Computed values

formula & case & functional & remark & shortest bond length Ru-Al [Å] & longest bond length Ru-Al [Å] & shortest bond length Ru-Ru [Å] & longest bond length Ru-Ru [Å] & bond length Ru-Br (to the adsorbate) [Å] \\
\hline
clean (110)-oriented RuAl surface & surface Ru atom (bonded to 6 Al and 4 Ru, and to Br of the adsorbate; 0.1 Å above the adsorbate-free surface's top heavy atom; one of 2 alike) beside reacted HBr (split into Br (on Al and Ru) and H (on Ru)), coverage 1.00 × 10¹⁴ cm⁻² & r²SCAN+rVV10 & other products may be lower & 2.55 & 2.64 & 2.96 & 3.04 & 2.58 \\